First-principles data

HISS predicts that the lithium-fluorine pair (Li_Ga–F_i) in wurtzite GaN (spin-polarized, total moment 1 μB at charge state -2 and 0 μB at charge state -3) (remark: the pair isn't bound at some charges; from an extrapolated curve; such barriers missed their lab check, and real ones can be far lower) has a classical barrier for hole capture at charge state -3 (configuration-coordinate diagram) of 1.09 eV.